otherwise H-covered Si0.5Ge0.5(001)-2×1, reaction SiH2Cl2(g) → SiH2Cl* + Cl* (dissociative adsorption) at the two atoms of one dimer (bare Si and bare Si), 2.46 nm² cell | r2SCAN+rVV10 (remark: this method missed its lab check on barriers; one random arrangement of the alloy) | activation energy from the adsorbed state: 0.11 eV | ΔE‡ measured from the infinitely separated reactants: -0.28 eV | reverse barrier: 2.08 eV | maximum uphill energy along the reaction pathway, from any state to any later one: 0.11 eV
fluorine-covered α-cristobalite SiO2(101) at 4.9 F atoms/nm², etch step (*O)2SiF2 + HCl(g) → (*O)SiClF2 + *OH (HCl breaking the Si-O back bond; once the site has reacted with 1 HF), 1.63 nm² cell | HSE06-D3(BJ)//r2SCAN+rVV10 with a ωB97M-V cluster correction (remark: r2SCAN+rVV10 missed its lab check on barriers) | activation energy from the adsorbed state: 1.57 eV | transition-state energy minus the sum of the isolated reactant energies: 1.38 eV | reverse barrier: 0.97 eV | largest energy rise from any state to a later one on the reaction profile (overall barrier): 1.57 eV
clean Si(001)-2×1, with one P atom in the nearest like top site that isn't bonded to the site, reaction SiH3CH3(g) → SiH2CH3* + H* (dissociative adsorption) at the two atoms of one dimer (bare Si and bare Si), 2.36 nm² cell | HSE06-D3(BJ)//r2SCAN+rVV10 (remark: r2SCAN+rVV10 missed its lab check on barriers) | activation energy from the adsorbed state: 0.36 eV | ΔE‡ measured from the infinitely separated reactants: -0.39 eV | reverse barrier: 2.09 eV | maximum uphill energy along the reaction pathway, from any state to any later one: 0.36 eV
bare β-Si3N4(0001), reaction Hf(NMe2)4 → Hf(NMe2)3* + NMe2* (dissociative adsorption), 1.50 nm² cell | HSE06-D3(BJ)//r2SCAN+rVV10 (remark: r2SCAN+rVV10 missed its lab check on barriers; a higher saddle may lie on the way; the saddle may be that of another motion) | activation energy from the adsorbed state: 0.92 eV | ΔE‡ measured from the infinitely separated reactants: -5.72 eV
a-HfO2 with a surface OH coverage of 6.7 per nm², reaction WF6 → WF5* + F*, 1.19 nm² cell | ωB97M-V//r2SCAN+rVV10 (remark: r2SCAN+rVV10 missed its lab check on barriers; a higher saddle may lie on the way; includes a rearrangement of the surface; one patch of a glass that a learned potential made; other bonds change too) | activation barrier from the adsorbed state: 0.91 eV
clean (10-10)-oriented AlN surface, reaction Mg (adatom) + Al (top layer) → Mg (top layer) + Al (adatom) (an adatom's exchange into the top layer), 1.23 nm² cell | r2SCAN+rVV10 (remark: not checked against measurements) | activation energy from an intermediate: 1.66 eV | reverse barrier: 1.23 eV
H-covered Si(110), reaction CH3(g) + H* → CH4(g) (abstraction by a radical) at a surface Si atom, 1.25 nm² cell | RPBE//r2SCAN+rVV10 (remark: r2SCAN+rVV10 missed its lab check on barriers) | activation energy from the adsorbed state: 0.05 eV | energy of the activated complex with the isolated reactants taken as zero: 0.11 eV | reverse barrier height measured from the adsorbed product state: 1.37 eV | overall energy barrier including desorption (largest rise from any state to a subsequent one): 0.11 eV
TiN (100), bare, reaction Ru(dmbd)(CO)3 → Ru(dmbd)(CO)2* + CO* (Ru(dmbd)(CO)3 = tricarbonyl(2,3-dimethylbutadiene)ruthenium), 1.16 nm² cell | RPBE//r2SCAN+rVV10 (remark: r2SCAN+rVV10 missed its lab check on barriers) | activation barrier from the adsorbed state: 0.59 eV | transition-state level, with the zero of energy at the separated reactants: 1.25 eV
clean (110)-oriented GaP surface, reaction Mg (adatom) + Ga (top layer) → Mg (top layer) + Ga (adatom) (an adatom's exchange into the top layer), 1.25 nm² cell | r2SCAN+rVV10 (remark: not checked against measurements) | E_act: 1.25 eV | ΔE‡_rev (referenced to an intermediate): 1.17 eV
amorphous TiO2 with 4.1 OH per nm², reaction Ru(chd)(CO)3 → Ru(chd)(CO)2* + CO (Ru(chd)(CO)3 = tricarbonyl(1,3-cyclohexadiene)ruthenium), 1.46 nm² cell | rev-vdW-DF2//r2SCAN+rVV10 (remark: r2SCAN+rVV10 missed its lab check on barriers; a lower path may exist; one patch of a glass that a learned potential made) | activation barrier from the adsorbed state: 1.72 eV | transition-state level, with the zero of energy at the separated reactants: 0.91 eV
AlN(10-10), with one NH2 on each top Al and one H on each top N, reaction N-H* + GaMe3 → N-GaMe2* + CH4 (first ligand exchange), 0.93 nm² cell | HSE06-D3(BJ)//r2SCAN+rVV10 (remark: r2SCAN+rVV10 missed its lab check on barriers) | activation energy from the adsorbed state: 1.45 eV | energy of the activated complex with the isolated reactants taken as zero: 0.32 eV | reverse barrier height measured from the adsorbed product state: 1.13 eV
bare W(110), reaction Hhfac → hfac* + H* (by O-H scission; Hhfac = hexafluoroacetylacetone (enol)), 1.13 nm² cell | RPBE//r2SCAN+rVV10 (remark: r2SCAN+rVV10 missed its lab check on barriers) | activation barrier from the adsorbed state: 0.99 eV | transition-state level, with the zero of energy at the separated reactants: -0.12 eV
clean Cu(111) surface, reaction MoO2Cl2 → MoO2Cl* + Cl*, 0.88 nm² cell | rev-vdW-DF2//r2SCAN+rVV10 (remark: r2SCAN+rVV10 missed its lab check on barriers) | activation barrier from the adsorbed state: 0.12 eV | transition-state level, with the zero of energy at the separated reactants: -0.75 eV
hydrogenated amorphous silicon (a-Si:H) containing 10% hydrogen (H12Si108 supercell), reaction Si-H + H2 → Si-H + H2 of one molecule with one Si-H bond, at the bond with the lowest transition state found | r2SCAN+rVV10 (remark: barely checked against measurements; a learned potential made the glass; probably about 0.2 eV too low, to judge by coupled cluster on molecules; a higher saddle may lie on the way) | activation energy Ea from the lowest-energy pre-reaction state at the bond: 2.02 eV
a-Al2O3 with a surface OH coverage of 7.2 per nm², reaction O-H* + WF6 → O-WF5* + HF at a full inhibitor layer of (dimethylamino)trimethylsilane (bound by SiMe3(NMe2) + H* → SiC3H9* + C2H7N; 2.7 per nm²), 1.11 nm² cell | rev-vdW-DF2//r2SCAN+rVV10 (remark: not checked against measurements; one patch of a glass that a learned potential made; the slab has a lower form) | activation barrier from the adsorbed state: 1.48 eV
H-covered 4H-SiC(0001) with bilayer steps, apart from the reacting sites, reaction C3H8(g) → CH(CH3)2* + H* (dissociative adsorption; CH(CH3)2 goes to the Si atom and H to the C atom) at an atom of a step's edge and a top atom bonded to it (bare C and bare Si), 2.62 nm² cell | r2SCAN+rVV10 (remark: this method missed its lab check on barriers) | activation energy from the adsorbed state: 1.16 eV | ΔE‡ measured from the infinitely separated reactants: 0.73 eV | reverse barrier: 3.45 eV | maximum uphill energy along the reaction pathway, from any state to any later one: 1.16 eV
clean Ge(001) 2×1, reaction PH3(g) → PH2* + H* (dissociative adsorption; PH2 goes to the Ga atom and H to the Ge atom) at the two atoms of one dimer (bare Ge and bare Ga), 2.56 nm² cell | RPBE//r2SCAN+rVV10 (remark: r2SCAN+rVV10 missed its lab check on barriers; the adsorbed state is at another site) | activation energy from the adsorbed state: 1.11 eV
bare Pd(111), etch step HBr(g) → Br (on 3 Pd) + H (on 3 Pd) (HBr breaking its H-Br bond), 1.05 nm² cell | r2SCAN+rVV10 (remark: not checked against measurements; no saddle was found; r2SCAN+rVV10's magnetism here may be an artefact) | activation barrier relative to the initial state: 0.00 eV
Ge(110) with H termination away from the reaction site, reaction P(SiH3)3(g) → P(SiH3)2* + SiH3* (dissociative adsorption) at two bonded surface atoms (bare Ge and bare Ge), 1.36 nm² cell | RPBE//r2SCAN+rVV10 (remark: r2SCAN+rVV10 missed its lab check on barriers) | activation energy from the adsorbed state: 0.40 eV | ΔE‡ measured from the infinitely separated reactants: 0.61 eV | reverse barrier: 0.71 eV | maximum uphill energy along the reaction pathway, from any state to any later one: 0.61 eV
a-MoO3 surface (4.1 OH nm⁻²) representing the native oxide of molybdenum, reaction butanal → butanal* (bound by its C and its O), 1.46 nm² cell | optB88-vdW//r2SCAN+rVV10 (remark: r2SCAN+rVV10 missed its lab check on barriers; a lower path may exist; one patch of a glass that a learned potential made) | activation barrier from the adsorbed state: 1.10 eV | transition-state level, with the zero of energy at the separated reactants: -0.05 eV
bare C54-TiSi2(001), reaction Ru(dmbd)(CO)3 → Ru(dmbd)(CO)2* + CO* (Ru(dmbd)(CO)3 = tricarbonyl(2,3-dimethylbutadiene)ruthenium), 1.57 nm² cell | r2SCAN+rVV10 (remark: this method missed its lab check on barriers; other bonds change too; the slab has a lower form) | activation barrier from the adsorbed state: 0.53 eV | transition-state level, with the zero of energy at the separated reactants: -2.65 eV
Si22C22O33H66 model of organosilicate glass (SiCOH) with a methyl-to-silicon ratio of 1, reaction Si-O + HF → Si-F + H-O of one molecule with one Si-O bond, at the bond with the lowest transition state found | r2SCAN on r2SCAN+rVV10 geometries (remark: barely checked against measurements; the glass is a bond-switching model; probably about 0.2 eV too low, to judge by coupled cluster on molecules; a higher saddle may lie on the way) | activation energy Ea from the lowest-energy pre-reaction state at the bond: 1.12 eV
hydrogen-passivated (2×1) reconstruction of the silicon (001) surface, outside the reaction site, reaction Si2H6(g) → SiH3* + SiH3* (dissociative adsorption; SiH3 goes to the Si atom and SiH3 to the Ga atom) at the two atoms of one dimer (bare Si and bare Ga), 2.36 nm² cell | RPBE//r2SCAN+rVV10 (remark: r2SCAN+rVV10 missed its lab check on barriers) | activation energy from the adsorbed state: 0.60 eV | ΔE‡ measured from the infinitely separated reactants: 0.73 eV | reverse barrier: 1.51 eV | maximum uphill energy along the reaction pathway, from any state to any later one: 0.73 eV
bare m-WO3(001) surface, etch step CH3F(g) → CH3 (on 1 O) + F (on 1 W) (CH3F breaking its C-F bond), 1.08 nm² cell | r2SCAN+rVV10 (remark: not checked against measurements) | activation energy from the adsorbed state: 1.71 eV | relative energy of the transition state, with the separated reactants as zero: 0.92 eV | reverse barrier: 1.78 eV